Simulation summary

formula & theory & remark & log10 k_f(200 °C) in s⁻¹ & log10 k_f(300 °C) in s⁻¹ & log10 k_f(400 °C) in s⁻¹ & log₁₀(k_−1/s⁻¹), reverse step, per site with θ = 1 for each reacting adsorbate, T = 300 °C \\
\hline
Ru(cyclo-CCHCHCHCH)* → Ru* + cyclo-CCHCHCHCH* on Ru(10-15) & harmonic transition-state theory on optB88-vdW//rev-vdW-DF2 & the same calculation in rev-vdW-DF2 missed its lab check on barriers & 3.5 & 5.1 & 6.3 & 4.9 \\